DFT results

* CuNiTeO6 (P42nm): r2SCAN+U E above hull 66 meV per atom, mass density 6.27 g cm⁻³, formation energy per atom including spin-orbit coupling -0.935 eV atom⁻¹
* FeF4 (P21/c): r2SCAN+U+rVV10 elastic constant C11 34.8 GPa, elastic constant C12 14.8 GPa, elastic constant C13 18.8 GPa, elastic constant C22 58.4 GPa, elastic constant C23 41.0 GPa, elastic constant C33 62.4 GPa